## alpha-GaN, complex of a lithium substitutional on gallium and a manganese substitutional on gallium, charge -1, Cs symmetry, local vibrational mode: the 5th highest of 7, in a phonon gap
r2SCAN meta-GGA results
mode kinetic energy fraction on the defect Li: 0.34
modal KE fraction (N neighbour, 2.02 Å from defect Li): 0.20
modal KE fraction (N neighbour, 1.99 Å from defect Li): 0.07
modal KE fraction (N neighbour, 2.00 Å from defect Li): 0.05
angle between the c axis and the displacement of the defect Li atom: 32 degrees

## zinc-blende InP, complex of a phosphorus-on-indium antisite defect and hydrogen in an interstitial position, charge +1, C3v symmetry, local vibrational mode: the 3rd highest of 9 found about its light atoms, 2-fold degenerate
r2SCAN meta-GGA results
remark: further local modes may be missing
mode kinetic energy fraction on the defect P: 0.46
maximum single-atom fractional contribution to the kinetic energy of the mode among the 3 phosphorus atoms 2.27 Å from the defect's phosphorus atom: 0.18
mode kinetic energy fraction on the 2nd largest contributor of the 3 P neighbors 2.27 Å from the defect's P: 0.16
mode kinetic energy fraction on the 3rd largest contributor of the 3 P neighbours 2.27 Å from the defect's P: 0.16

## wurtzite ZnO, complex of an aluminum substitutional on zinc and a sodium substitutional on zinc, charge 0, C1 symmetry, local vibrational mode: the 7th highest of 7, in a phonon gap
r2SCAN meta-GGA results
mode kinetic energy fraction on the defect Al: 0.28
modal KE fraction (O neighbour, 1.80 Å from defect Al): 0.15
fraction of the mode's kinetic energy on an O atom 1.79 Å from the defect's Al (larger fraction of 2 such atoms): 0.08
proportion of the vibrational mode's kinetic energy carried by an O neighbour 1.79 Å away from the Al of the defect (lesser share of 2 such neighbours): 0.08
fractional contribution to the mode kinetic energy from a Zn atom in the neighbourhood of the defect: 0.06
fractional contribution to the mode kinetic energy from a Na atom in the neighbourhood of the defect: 0.03

## cubic Y2O3 (space group Ia-3), complex of an aluminum substitutional on yttrium and a nitrogen substitutional on oxygen, charge +2, C1 symmetry, local vibrational mode: the 3rd highest of 5, shared by the defect's Al and N
r2SCAN meta-GGA results
mode kinetic energy fraction on the defect N: 0.33
mode kinetic energy fraction on the defect Al: 0.24
modal KE fraction (O neighbour, 1.78 Å from defect Al): 0.15
fraction of the mode's kinetic energy on an O atom 1.81 Å from the defect's Al (larger fraction of 2 such atoms): 0.11
proportion of the vibrational mode's kinetic energy carried by an O neighbour 1.81 Å away from the Al of the defect (lesser share of 2 such neighbours): 0.06
vibration angle of the defect's N atom from a ⟨111⟩ direction: 7 degrees

## monoclinic ZrO2, complex of a carbon substitutional on oxygen and a magnesium substitutional on zirconium, charge 0, at a 3-fold site of O, C1 symmetry, local vibrational mode: the only one, mainly a stretch of O-C
r2SCAN meta-GGA results
mode kinetic energy fraction on the defect C: 0.60
modal KE fraction (O neighbour, 1.32 Å from defect C): 0.39

## sapphire (Al2O3), complex of a carbon substitutional on aluminum and a carbon substitutional on aluminum, charge -2, Ci symmetry, local vibrational mode: the 2nd highest of 5, shared by the defect's C and C
r2SCAN meta-GGA results
proportion of the vibrational mode's kinetic energy carried by one atom of the defect's carbon pair: 0.28
fraction of the mode's kinetic energy on the other of the two defect C atoms: 0.28
fraction of the mode's kinetic energy on an O atom 1.31 Å from the defect's C (larger fraction of 2 such atoms): 0.21
proportion of the vibrational mode's kinetic energy carried by an O neighbour 1.31 Å away from the C of the defect (lesser share of 2 such neighbours): 0.21
inclination to the c axis of the motion of the other atom of the defect's carbon pair: 26 degrees

## 2H-MoS2, complex of an oxygen substitutional on sulfur and a phosphorus substitutional on sulfur, 2H polytype, at the measured lattice, charge -1, C3v symmetry, local vibrational mode: the highest of 3
r2SCAN meta-GGA results
mode kinetic energy fraction on the defect O: 0.83
fraction of the mode's kinetic energy on a Mo atom 2.06 Å from the defect's O atom (largest fraction among 3 such atoms): 0.04
fraction of the mode's kinetic energy on a Mo atom 2.06 Å from the defect's O atom (2nd largest fraction among 3 such atoms): 0.04
squared amplitude of the normalised mass-weighted eigenvector on a Mo atom 2.06 Å from the defect O, 3rd largest of 3 such values: 0.04
mode kinetic energy fraction on the defect P: 0.03
angle between the c axis and the displacement of the defect O atom: 0 degrees

## zinc-blende GaAs (space group F-43m), As on Ga's site next to B on Ga's site, charge +2, Cs symmetry, local vibrational mode: the 2nd highest of 3
r2SCAN meta-GGA results
mode kinetic energy fraction on the defect B: 0.93
vibration angle of the defect's B atom from a ⟨100⟩ direction: 10 degrees

## diamond-cubic Ge (space group Fd-3m), complex of a substitutional nitrogen atom and a substitutional nitrogen atom, at the measured lattice, charge 0, D3d symmetry, local vibrational mode: the highest of 3, shared by the defect's N and N, 2-fold degenerate
r2SCAN meta-GGA results
remark: the cell may be too small
proportion of the vibrational mode's kinetic energy carried by one atom of the defect's nitrogen pair: 0.53
fraction of the mode's kinetic energy on the other of the two defect N atoms: 0.39
kinetic energy distribution (KED) fraction for one germanium atom 1.95 Å from the defect's nitrogen: 0.02

## ferroelectric orthorhombic HfO2, complex of a carbon substitutional on oxygen and a strontium substitutional on hafnium, charge -1, at a 3-fold site of O, C1 symmetry, local vibrational mode: the highest of 2, mainly a stretch of O-C
r2SCAN meta-GGA results
mode kinetic energy fraction on the defect C: 0.65
modal KE fraction (O neighbour, 1.47 Å from defect C): 0.32

## 4H-SiC (space group P63mc), P on Si's site next to vanadium (V, which isn't a vacancy) on Si's site, 4H polytype, charge +1, C1 symmetry, local vibrational mode: the only one, mostly of atoms other than the defect's P, in a phonon gap
r2SCAN meta-GGA results
kinetic energy distribution (KED) fraction for one carbon atom 1.79 Å from the defect's phosphorus: 0.54
fractional contribution to the mode kinetic energy from a V atom in the neighbourhood of the defect: 0.05
kinetic energy distribution (KED) fraction for one carbon atom 1.81 Å from the defect's phosphorus: 0.04

## bixbyite In2O3, complex of a silicon substitutional on indium and a silicon substitutional on indium, charge +2, C1 symmetry, local vibrational mode: the 5th highest of 8 found about its light atoms, mainly a stretch of O-Si
r2SCAN meta-GGA results
remark: further local modes may be missing
modal KE fraction (O neighbour, 1.70 Å from defect Si): 0.63
E_kin(atom)/E_kin(mode) for the defect Si farther from its nearest O: 0.21
modal KE fraction (O neighbour, 1.67 Å from defect Si): 0.04
deviation of the vibration direction from ⟨111⟩ for the defect's Si with the longer nearest-O distance: 17 degrees

## rhombohedral LaAlO3, complex of a nitrogen substitutional on oxygen and a nitrogen substitutional on oxygen, charge +2, C1 symmetry, local vibrational mode: the only one, mainly a stretch of N-N
r2SCAN meta-GGA results
proportion of the vibrational mode's kinetic energy carried by one atom of the defect's nitrogen pair: 0.52
fraction of the mode's kinetic energy on the other of the two defect N atoms: 0.48
vibration angle from the c-axis for one of the two defect N atoms: 34 degrees

## wurtzite BeO (space group P63mc), B on Be's site next to B on Be's site, charge -2, C1 symmetry, local vibrational mode: the 2nd highest of 2
r2SCAN meta-GGA results
modal KE fraction (O neighbour, 1.39 Å from defect B): 0.28
fraction of the mode's kinetic energy on the defect B atom that is closer to its nearest O: 0.25
E_kin(atom)/E_kin(mode) for the defect B farther from its nearest O: 0.24
modal KE fraction (O neighbour, 1.44 Å from defect B): 0.08
angle between the c axis and the displacement of the defect B atom with the shorter nearest-O distance: 32 degrees

## CuAu-I ordered In0.5Ga0.5As, complex of a beryllium substitutional on gallium and a silicon substitutional on indium, In and Ga in alternate (001) planes (the real alloy is mostly random), charge 0, C1 symmetry, local vibrational mode: the highest of 6
r2SCAN meta-GGA results
mode kinetic energy fraction on the defect Be: 0.93
fraction of the mode's kinetic energy on an As atom 2.30 Å from the defect's Be (larger fraction of 2 such atoms): 0.03
proportion of the vibrational mode's kinetic energy carried by an As neighbour 2.30 Å away from the Be of the defect (lesser share of 2 such neighbours): 0.03
angle between the c axis and the displacement of the defect Be atom: 47 degrees

## tungstenite (WS2) (space group P6_3/mmc), complex of a nitrogen substitutional on sulfur and a nitrogen substitutional on sulfur, 2H polytype, at the measured lattice, charge 0, Cs symmetry, local vibrational mode: the 2nd highest of 8, shared by the defect's N and N
r2SCAN meta-GGA results
proportion of the vibrational mode's kinetic energy carried by one atom of the defect's nitrogen pair: 0.52
fraction of the mode's kinetic energy on the other of the two defect N atoms: 0.45
vibration angle from the c-axis for one of the two defect N atoms: 71 degrees

## InGaZnO4 (space group P2/m), complex of a nitrogen substitutional on oxygen and an indium-site vacancy, Ga and Zn ordered in rows, charge +1, C1 symmetry, local vibrational mode: the 2nd highest of 3 found about its light atoms, an asymmetric O-N-O stretch
r2SCAN meta-GGA results
remark: the defect has a further local mode, which wasn't calculated
mode kinetic energy fraction on the defect N: 0.56
modal KE fraction (O neighbour, 1.39 Å from defect N): 0.19
modal KE fraction (O neighbour, 1.38 Å from defect N): 0.14